Crystal	Symmetry	System	Method	Bulk modulus K [GPa]
tetragonal Al₂TaRu₃	P4/mmm, #123	-	PET-OMat-S (machine-learned potential)	211
orthorhombic HfNbAl₆	Cmmm, #65	-	PET-OMAD-S (machine-learned potential)	112
tetragonal WCo₂Al	P4/mmm, #123	-	SevenNet-0 (machine-learned potential)	229
B2 ScCu	Pm3̄m, #221	-	DFT-PBEsol	98
CsCl-type LiAg	Pm3̄m, #221	-	DFT-PBE	42
CuAu-ordered InGaP2	P-4m2	-1% biaxial strain in the (001) plane	DFT-PBEsol	78
rhombohedral BaGeF₆	R3̄m, #166	-	DFT-r2SCAN	61
tetragonal TiMoN	I4₁md, #109	-	MACE-MPA-0 (machine-learned potential)	235